According to LDA, the (111) surface of Cu2O in Pn-3m (9.7 Å film) has a CBM depth below vacuum of 4.62 eV. In the lab, Cu2O (cuprite, Pn-3m) shows an electron affinity of 3.1 eV (300 K, approximate).

At the PBE level, the (110) face of diaspore (HAlO2) in Pnma, #62 (film 4.1 angstroms in thickness) shows a CBM depth below vacuum of 2.64 eV.

At the PBE level, the (11-20) face of rhombohedral cadmium hafnate in R3c, #161 (film 8.3 angstroms in thickness) shows a CBM depth below vacuum of 4.00 eV.

According to PBEsol, the (100) face of tetragonal Ga3AsSb2 in I-4m2, #119 (film 8.5 angstroms in thickness) has a CBM depth below vacuum of 4.16 eV.

According to PBE, the (110) surface of 3C-SiC in F-43m (10.8 Å film, hydrogen-capped) has a CBM depth below vacuum of 3.29 eV.

According to revTPSS, the (110) face of cubic cesium potassium selenide (CsKSe) in F-43m, #216 (film 14.2 angstroms in thickness) has a CBM depth below vacuum of 1.36 eV.

At the SCAN level, a sheet of ScSbSeTe2 shows a CBM depth below vacuum of 4.26 eV.

According to HSE03, the (0001) surface of hexagonal-diamond Ge in P63/mmc (13.2 Å film, hydrogen-capped) has a CBM depth below vacuum of 3.80 eV.

At the PBEsol level, the (001) surface of alpha-cristobalite SiO2 in P41212 (7.1 Å film) shows a CBM depth below vacuum of 3.81 eV. When SiO2 (amorphous) is measured, the electron affinity is 0.9 eV (298 K).

According to optB88-vdW, the (010) face of monoclinic GST225 in Cm, #8 (film 12.0 angstroms in thickness) has a CBM depth below vacuum of 4.18 eV.

At the PBEsol level, the (11-20) face of rhombohedral InBP2 in R3m, #160 (film 3.6 angstroms in thickness) shows a CBM depth below vacuum of 4.23 eV.

At the HSE06@PBE level, the (100) face of monoclinic lead beryllium magnesium sulfide (Pb2Be2MgS5) in C2/m, #12 (film 6.4 angstroms in thickness) shows a CBM depth below vacuum of 4.51 eV.

According to PBE, a sheet of Si3H (fluorine replacing the outermost hydrogen) has a CBM depth below vacuum of 5.72 eV.

According to PBEsol, the (100) surface of CsCNS in Pnma (4.0 Å film) has a CBM depth below vacuum of 1.52 eV.

At the vdW-DF-C09 level, the (0001) face of hexagonal barium gallium nitride (Ba3GaN3) in P63/m, #176 (film 5.7 angstroms in thickness) shows a CBM depth below vacuum of 1.28 eV.

According to BLYP, the (100) surface of SrCl2 in Pnnm (16.5 Å film) has a CBM depth below vacuum of 2.27 eV.